According to DFT-PBEsol, Y₃LaSr₃O₉ (R3, No. 146) (on the lattice of Ba3LaY3O9) has a static dielectric constant of 27.8. According to DFT-HSE06, SrI₂ (P-62m, No. 189) has a computed smallest direct gap of 4.119 eV. According to DFT-r2SCAN, Rh2Ni4In2BC (I4/mmm) has a formation energy of -0.19 eV/atom. According to DFT-HSE06, WHg₂O₄ (C2/c, No. 15) has a formation energy of -1.36 eV/atom. In the lab, WHg2O4 (phase not stated) shows a formation enthalpy of -958 kJ/mol (298 K). At the DFT-r2SCAN level, Al4CO4 (Cmc21) (+0.5% biaxial strain in the (001) plane) shows a static dielectric constant of 6.0. At the PET-OMAD-S (machine-learned potential) level, TiSiC2 (P3m1) shows an elastic constant C44 of 65.66 GPa, a Poisson's ratio (Hill average) of 0.308, a longitudinal speed of sound in a polycrystal of 8.948 km/s, a transverse speed of sound in a polycrystal of 4.717 km/s and an elastic Debye temperature of 693.8 K. According to r2SCAN+D3(BJ), ordered In₀.₄Al₀.₆P₀.₂As₀.₈ (I-4m2, No. 119) (at 8 GPa) has a volume of 22.0 Å³/atom. At the WC level, Cu₂ZrY (Fm-3m, No. 225) shows a volume of 18.1 Å³/atom.